| Compound | Symmetry | Case | Theory | Result |
|---|---|---|---|---|
| Al$_{3}$InNP$_{2}$As | Pm, no. 6 | - | GFN1-xTB (tight binding) | maximum zone-centre phonon frequency ω$_{max}$ of the modelled cell 464.4 1/cm; E$_{mix}$ (ref. Al$_{4}$NP$_{2}$As and In$_{4}$NP$_{2}$As, both Pm) -147.3 meV/atom |
| Cs3La3Te2S4 | P1 | - | r²SCAN | maximum zone-centre phonon frequency ω$_{max}$ of the modelled cell 227.8 1/cm; E$_{mix}$ (ref. CsLaTe$_{2}$ and CsLaS$_{2}$, both R3m) 29.82 meV/atom |
| ordered Hf$_{0.5}$Zr$_{0.5}$O$_{2}$ | P-4m2, no. 115 | 1 + 1 superlattice | DFT-LDA | maximum zone-centre phonon frequency ω$_{max}$ of the modelled cell 671.6 1/cm |
| RbKPdBr$_{2}$Cl$_{2}$ | P2/m, no. 10 | - | r²SCAN | maximum zone-centre phonon frequency ω$_{max}$ of the modelled cell 316.2 1/cm; E$_{mix}$ (ref. RbKPdBr$_{4}$ and RbKPdCl$_{4}$, both Pmmm) -0.223 meV/atom |